Computed values

the gas-phase silylation AlCl3 + SiH4 → Al(SiH3)Cl2 + HCl by transition-state theory with Eckart tunneling on ωB97M-V//ωB97X-D3(BJ) (remark: not checked against measurements) => log10 P_rxn (per collision, T = 100 °C, high-pressure limit) -26.5, log10 P_rxn (per collision, T = 200 °C, high-pressure limit) -21.6, log10 P_rxn (per collision, T = 300 °C, high-pressure limit) -18.3, log10 P_rxn (per collision, T = 400 °C, high-pressure limit) -16.0
O vacancy near the interface of HfO2/SiO2 on Si(001), in a-HfO2, 1.1 Å from interface 2, the first SiO2–HfO2 interface, 3-fold Hf-coordinated site by hybrid DFT (HSE06) (remark: one site in one model; a metastable level; this method missed its lab check) => ε(+1/0) − E_VBM, Si 0.93 eV, distance of the (+1/0) trap level below EC of Si 0.20 eV, thermodynamic transition level ε(+1/0) relative to the valence band maximum of amorphous SiO2 4.43 eV, depth of the (+1/0) defect level below the conduction band edge of amorphous SiO2 3.04 eV, thermodynamic transition level ε(+1/0) relative to the valence band maximum of amorphous HfO2 4.12 eV, depth of the (+1/0) defect level below the conduction band edge of amorphous HfO2 1.43 eV
a stack of amorphous HfO2 between TiN(111) electrodes with 5.2 more O per nm², interface 1 by LAK (remark: one small model of the interface; the same calculation in HSE06 failed its lab check) => metal/oxide electron barrier height 0.39 eV
bixbyite diindium trioxide, arsenic substituting for indium, +2 charge state on the S6 indium site, excluding phonon scattering by free carriers by r2SCAN + T-matrix and Boltzmann transport (remark: this method missed its lab check on dopants that give free carriers; the defect's scattering is probably a little low) => lattice thermal conductivity at 300 K for a defect concentration of 1 × 10¹⁷ cm⁻³ 13.4 W/(m K), kL (300 K, defect conc. 1e18 cm⁻³) 13.4 W/(m K), lattice thermal conductivity κl (300 K, 1e19 defects/cm³) 13.3 W/(m K), phononic thermal conductivity at 300 K with 1 × 10²⁰ defects per cubic centimeter 12.4 W/(m K), lattice thermal conductivity κL (300 K, 1e21 defects/cm³) 8.93 W/(m K)
gas-phase reaction W(OMe)5 → WH(OMe)4 + HCHO by transition-state theory on PBE0-D3(BJ) (remark: not checked against measurements; the saddle lies below the separated products; the functionals disagree widely) => log10 k∞ (s⁻¹) at 200 °C -7.7, log10 k∞ (s⁻¹) at 300 °C -4.1, log10 k∞ (s⁻¹) at 400 °C -1.6
cyclo[CCHCHCHCH] adsorbed on Ir(111) by optB88-vdW//rev-vdW-DF2 (remark: the same calculation in rev-vdW-DF2 missed its lab check) => E_f (vs. CH4(g), H2(g)) 4.94 eV
surface reaction CH2C(CH2)O* + O* ⟶ CH2C(CH)O* + OH* on the Ru(10-15) slab by r2SCAN+rVV10//rev-vdW-DF2 (remark: not checked against measurements) => reaction energy at infinite separation of the adsorbed species 0.18 eV
isolated Al⁰–As⁰ atom pair, pair energy minus the sum of the isolated-atom energies, lowest state found by scalar-relativistic Hartree-Fock (remark: not checked against measurements) => interaction energy at a separation of 1.8 Å 2.509 eV, interaction energy at a separation of 2 Å 0.314 eV, interaction energy at a separation of 2.2 Å -0.441 eV